DFT results

crystal & space group & method & atomic volume [Å3/atom] \\
\hline
manganese titanium telluride (MnTiTe2) & Pc & r²SCAN+rVV10 & 26 \\
Li7O2 & I4/mmm & r²SCAN & 12 \\
SrCoMoN3 & P-1 & r²SCAN & 15 \\
SrBiCoSbO6 & R3 & r²SCAN+U & 13 \\
Na19Sm13Bi8O40 & P1 & r²SCAN+rVV10 & 15 \\
In2Ge3N4 & P2_1/m & r²SCAN & 15 \\
SrCu3SbO5 & C2/m & r²SCAN & 15 \\
vanadium gold beryllium antimonide (VAu5BeSb3) & Pmma & r²SCAN+rVV10 & 20 \\
yttrium copper oxide (YCu2O4) & C2/c & r²SCAN+U & 11 \\
Cu2O3 (copper(III) oxide) & R-3c & r²SCAN+U+rVV10 & 9 \\
titanium ruthenium boride (TiRu3B2) & P3m1 & r²SCAN & 11 \\
LiFe2Pd3Al6 intermetallic & P-3m1 & r²SCAN & 13 \\
GeVO3 & R-3 & r²SCAN+U & 10 \\
titanium manganese gold phosphide (TiMnAuP) & P4/nmm & r²SCAN+rVV10 & 15 \\
scandium aluminum zirconium selenide (ScAlZrSe5) & P-1 & r²SCAN+rVV10 & 25 \\
Fe2TiSi & Pnma & r²SCAN & 13 \\
CaBi2SiO6 & P2_1/c & r²SCAN & 14 \\
ScFe6Si6 & P6/mmm & GGA-PBEsol & 12 \\
Hg2XeF6 & Cmce & r²SCAN & 17 \\
platinum vanadium telluride (PtV2Te3) & P2_1/m & r²SCAN+rVV10 & 22 \\
Ti2SiN4 & Imma & r²SCAN & 10 \\
CaMgGe2 & C2/m & r²SCAN & 22 \\
LuMnAl2 & Cmcm & r²SCAN & 18 \\
bismuth cobalt tin oxide (Bi2CoSnO6) & P2_1/c & r²SCAN+U+rVV10 & 13 \\